We ran DFT-PBEsol on hexagonal FeB2 [P6/mmm, #191] and found that its formation energy from the elements is -0.12 eV per atom.
We ran HSE06+BSE on SiN2 [Pa-3] (-1.2% biaxial strain in the (001) plane) and found that its index of refraction at 589 nm (excitons included) is 2.292.
We ran DFT-HSE06 on Sr2CrTaO6 [I4/m] (remark: not the ground state) and found that its E_onset (α = 10 μm⁻¹) is 5.637 eV, its power reflection coefficient at 589 nm is 12.44 %, its real part of the complex refractive index at 589 nm is 2.090, its k (589 nm) is 0.000, its real part of the complex refractive index at 193 nm is 2.554 and its k (193 nm) is 0.662.
We ran DFT-PBEsol on hexagonal V3CrC2N2 [P-6m2, #187] and found that its density of electronic states g(E) within roughly 0.2 eV on either side of the Fermi level is 0.709 states/eV per atom, its degree of spin polarisation around EF is -7.66 % and its largest single-site spin moment (m_max) is 0.255 μ_B.
We ran DD-PBE0 on triclinic C20H46N2O2Zn2 [P-1, #2] and found that its calculated direct gap Eg,dir is 7.348 eV.
When monoclinic Cd2Pb4Te5Se [C2/m, #12] is calculated with SevenNet-l3i5 (machine-learned potential), the volume is 32.3 Å3/atom.
When orthorhombic Al3TiZr4 [Fmmm, #69] is calculated with DFT-r2SCAN, the magnetic moment per atom is 0.18 μB per atom.
When monoclinic PtTaS2Se2 [Cm, #8] is calculated with optB88-vdW, the calculated Eg is 0.00 eV.
We ran LDA (VWN) on monoclinic Sc2Sb2Se3Te3 [Pm, #6] and found that its calculated direct gap Eg,dir is 0.492 eV.
We ran TM on Ni3Mg2Si Laves phase (-1% uniaxial strain along [0001]) and found that its volume is 12.7 Å3/atom.
We ran HISS on cubic Mn3Ga [Fm-3m] and found that its magnetic moment per atom is 1.01 μB per atom. When Mn3Ga (cubic D0_3, Fm-3m) is measured, the saturation moment per atom is 0.133 μB (film, 300 K, on V-buffered MgO, possible atomic disorder).
When triclinic IrLi2Br2Cl4 [P-1, #2] (+1% biaxial strain in the (001) plane) is calculated with r2SCAN+D3(BJ), the volume is 21.8 Å3/atom.